Simulation summary

We ran HSE06 + SOC on valence-band holes in Ga₂Se₂S [Cc, No. 9] and found that its Seebeck coefficient at 600 K (doping 1e+18 per cm³) is 636 μV/K, its Seebeck coefficient at 600 K (doping 1e+19 per cm³) is 438 μV/K, its Seebeck coefficient at 600 K (doping 1e+20 per cm³) is 250 μV/K and its Seebeck coefficient at 600 K (doping 1e+21 per cm³) is 106 μV/K.
When valence-band holes in BeAg₂GeSe₄ [I4̄, No. 82] is calculated with r²SCAN + SOC (remark: The undoped crystal's own electrons and holes change the coefficient by 10 μV/K or more up to 10¹⁸ per cm³ at 900 K, and the second set's often at heavier doping and lower temperature too. Those values hang on the gap, and on giving electrons and holes the same relaxation time. r2SCAN usually makes a gap too narrow. HSE06 gives these bands a gap of 1.63 eV), the Seebeck coefficient at 600 K (doping 1e+18 per cm³) is 675 μV/K, the Seebeck coefficient at 600 K (doping 1e+19 per cm³) is 479 μV/K, the Seebeck coefficient at 600 K (doping 1e+20 per cm³) is 297 μV/K and the Seebeck coefficient at 600 K (doping 1e+21 per cm³) is 150 μV/K.
When n-type conduction in dilithium tetraborate (Li₂B₄O₇) [I4₁cd, No. 110] is calculated with HSE06 + SOC, the Seebeck coefficient at 600 K (doping 1e+18 per cm³) is -533 μV/K, the Seebeck coefficient at 600 K (doping 1e+19 per cm³) is -337 μV/K, the Seebeck coefficient at 600 K (doping 1e+20 per cm³) is -154 μV/K and the Seebeck coefficient at 600 K (doping 1e+21 per cm³) is -42 μV/K.
When valence-band holes in monoclinic lithium metazirconate [C2/c, No. 15] is calculated with r²SCAN + SOC, the Seebeck coefficient at 600 K (doping 1e+18 per cm³) is 822 μV/K, the Seebeck coefficient at 600 K (doping 1e+19 per cm³) is 624 μV/K, the Seebeck coefficient at 600 K (doping 1e+20 per cm³) is 427 μV/K and the Seebeck coefficient at 600 K (doping 1e+21 per cm³) is 243 μV/K.
We ran r²SCAN + SOC on electrons in In2Ti2O7 [C2/m] and found that its Seebeck coefficient at 600 K (doping 1e+18 per cm³) is -761 μV/K, its Seebeck coefficient at 600 K (doping 1e+19 per cm³) is -563 μV/K, its Seebeck coefficient at 600 K (doping 1e+20 per cm³) is -365 μV/K and its Seebeck coefficient at 600 K (doping 1e+21 per cm³) is -172 μV/K.
We ran r²SCAN + SOC on valence-band holes in PbK₄F₆ [R3̄c, No. 167] (remark: The holes are so heavy that they may hop rather than move in bands, which the calculation assumes) and found that its Seebeck coefficient at 600 K (doping 1e+18 per cm³) is 797 μV/K, its Seebeck coefficient at 600 K (doping 1e+19 per cm³) is 599 μV/K, its Seebeck coefficient at 600 K (doping 1e+20 per cm³) is 400 μV/K and its Seebeck coefficient at 600 K (doping 1e+21 per cm³) is 200 μV/K.
We ran HSE06 + SOC on electrons in Ba2Nb6O15(TeO3)2 [C2/m] and found that its Seebeck coefficient at 600 K (doping 1e+18 per cm³) is -727 μV/K, its Seebeck coefficient at 600 K (doping 1e+19 per cm³) is -529 μV/K, its Seebeck coefficient at 600 K (doping 1e+20 per cm³) is -334 μV/K and its Seebeck coefficient at 600 K (doping 1e+21 per cm³) is -148 μV/K.
When valence-band holes in ordered BaHf₀.₁₂₅Ti₀.₈₇₅O₃ [I4mm, No. 107] is calculated with HSE06 + SOC, the Seebeck coefficient at 600 K (doping 1e+18 per cm³) is 712 μV/K, the Seebeck coefficient at 600 K (doping 1e+19 per cm³) is 514 μV/K, the Seebeck coefficient at 600 K (doping 1e+20 per cm³) is 317 μV/K and the Seebeck coefficient at 600 K (doping 1e+21 per cm³) is 127 μV/K.
We ran HSE06 + SOC on electrons in C6H4BrCu2N5 [Cc] (remark: The electrons are so heavy that they may hop rather than move in bands, which the calculation assumes) and found that its Seebeck coefficient at 600 K (doping 1e+18 per cm³) is -760 μV/K, its Seebeck coefficient at 600 K (doping 1e+19 per cm³) is -561 μV/K, its Seebeck coefficient at 600 K (doping 1e+20 per cm³) is -363 μV/K and its Seebeck coefficient at 600 K (doping 1e+21 per cm³) is -166 μV/K.
We ran r²SCAN + SOC on n-type conduction in ZnCaSrAsP [Cmc2₁, No. 36] and found that its Seebeck coefficient at 600 K (doping 1e+18 per cm³) is -498 μV/K, its Seebeck coefficient at 600 K (doping 1e+19 per cm³) is -303 μV/K, its Seebeck coefficient at 600 K (doping 1e+20 per cm³) is -132 μV/K and its Seebeck coefficient at 600 K (doping 1e+21 per cm³) is -55 μV/K.
When valence-band holes in AlScTeO₆ [P3̄1c, No. 163] is calculated with HSE06 + SOC, the Seebeck coefficient at 600 K (doping 1e+18 per cm³) is 841 μV/K, the Seebeck coefficient at 600 K (doping 1e+19 per cm³) is 643 μV/K, the Seebeck coefficient at 600 K (doping 1e+20 per cm³) is 445 μV/K and the Seebeck coefficient at 600 K (doping 1e+21 per cm³) is 250 μV/K.
We ran r²SCAN + SOC on valence-band holes in AuCuSe₄ [P2₁/m, No. 11] (remark: The undoped crystal's own electrons and holes change the coefficient by 10 μV/K or more up to 10¹⁹ per cm³ at 300 K, up to 10²⁰ at 600 K and up to 10²⁰ at 900 K, and the second set's often at heavier doping and lower temperature too. Those values, of which some even have their sign reversed, hang on the gap, and on giving electrons and holes the same relaxation time. r2SCAN usually makes a gap too narrow. HSE06 gives these bands a gap of 0.52 eV) and found that its Seebeck coefficient at 600 K (doping 1e+18 per cm³) is -37 μV/K, its Seebeck coefficient at 600 K (doping 1e+19 per cm³) is 46 μV/K, its Seebeck coefficient at 600 K (doping 1e+20 per cm³) is 169 μV/K and its Seebeck coefficient at 600 K (doping 1e+21 per cm³) is 68 μV/K.
We ran r²SCAN + SOC on n-type conduction in C₆H₁₀N₃O₆PZn [P1̄, No. 2] (remark: The electrons are so heavy that they may hop rather than move in bands, which the calculation assumes) and found that its Seebeck coefficient at 600 K (doping 1e+18 per cm³) is -756 μV/K, its Seebeck coefficient at 600 K (doping 1e+19 per cm³) is -558 μV/K, its Seebeck coefficient at 600 K (doping 1e+20 per cm³) is -359 μV/K and its Seebeck coefficient at 600 K (doping 1e+21 per cm³) is -160 μV/K.
We ran HSE on n-type conduction in PrKS₂ [R3̄m, No. 166] and found that its Seebeck coefficient at 600 K (doping 1e+18 per cm³) is -624 μV/K, its Seebeck coefficient at 600 K (doping 1e+19 per cm³) is -426 μV/K, its Seebeck coefficient at 600 K (doping 1e+20 per cm³) is -234 μV/K and its Seebeck coefficient at 600 K (doping 1e+21 per cm³) is -82 μV/K.
When n-type conduction in InZnAgSe₃ [Cm, No. 8] is calculated with r²SCAN + SOC (remark: The undoped crystal's own electrons and holes change the coefficient by 10 μV/K or more up to 10¹⁸ per cm³ at 600 K and up to 10¹⁸ at 900 K, and the second set's often at heavier doping and lower temperature too. Those values hang on the gap, and on giving electrons and holes the same relaxation time. r2SCAN usually makes a gap too narrow. HSE06 gives these bands a gap of 0.93 eV), the Seebeck coefficient at 600 K (doping 1e+18 per cm³) is -254 μV/K and the Seebeck coefficient at 600 K (doping 1e+19 per cm³) is -120 μV/K.
We ran HSE06 + SOC on electrons in ZrGe2O6 [C2/c] and found that its Seebeck coefficient at 600 K (doping 1e+18 per cm³) is -604 μV/K, its Seebeck coefficient at 600 K (doping 1e+19 per cm³) is -407 μV/K, its Seebeck coefficient at 600 K (doping 1e+20 per cm³) is -222 μV/K and its Seebeck coefficient at 600 K (doping 1e+21 per cm³) is -73 μV/K.